G0W0@ωB97X-D3(BJ)//ωB97X-D3(BJ) predicts that gaseous TiCpBr3 (name: tribromo(cyclopentadienyl)titanium) (remark: not checked against measurements) has a binding energy of occupied level 13 (counted from the highest, with levels of like energy grouped) of 23.5 eV, a binding energy of occupied level 14 (counted from the highest, with levels of like energy grouped) of 23.6 eV and a binding energy of occupied level 15 (counted from the highest, with levels of like energy grouped) of 28.2 eV. G0W0@ωB97X-D3(BJ)//ωB97X-D3(BJ) predicts that gaseous Co(CO)(NO)(CNMe) (name: carbonyl(methyl isocyanide)(nitrosyl)cobalt) (remark: not checked against measurements; spin-contaminated) has a binding energy of occupied level 13 (counted from the highest, with levels of like energy grouped) of 14.2 eV, a binding energy of occupied level 14 (counted from the highest, with levels of like energy grouped) of 14.8 eV, a binding energy of occupied level 15 (counted from the highest, with levels of like energy grouped) of 15.0 eV, a binding energy of occupied level 16 (counted from the highest, with levels of like energy grouped) of 15.4 eV, a binding energy of occupied level 17 (counted from the highest, with levels of like energy grouped) of 15.7 eV and a binding energy of occupied level 18 (counted from the highest, with levels of like energy grouped) of 16.2 eV. G0W0@ωB97X-D3(BJ)//ωB97X-D3(BJ) predicts that gaseous Co(OMe) (name: methoxocobalt) (remark: not checked against measurements; a ground state's spin is unsure; spin-contaminated) has a binding energy of occupied level 13 (counted from the highest, with levels of like energy grouped) of 14.7 eV, a binding energy of occupied level 14 (counted from the highest, with levels of like energy grouped) of 14.8 eV, a binding energy of occupied level 15 (counted from the highest, with levels of like energy grouped) of 15.0 eV, a binding energy of occupied level 16 (counted from the highest, with levels of like energy grouped) of 21.2 eV and a binding energy of occupied level 17 (counted from the highest, with levels of like energy grouped) of 29.3 eV. G0W0@ωB97X-D3(BJ)//ωB97X-D3(BJ) predicts that gaseous Mo(NCMe)2 (name: bis(acetonitrile)molybdenum) (remark: not checked against measurements) has a binding energy of occupied level 13 (counted from the highest, with levels of like energy grouped) of 15.1 eV, a binding energy of occupied level 14 (counted from the highest, with levels of like energy grouped) of 16.7 eV, a binding energy of occupied level 15 (counted from the highest, with levels of like energy grouped) of 23.6 eV and a binding energy of occupied level 16 (counted from the highest, with levels of like energy grouped) of 27.2 eV.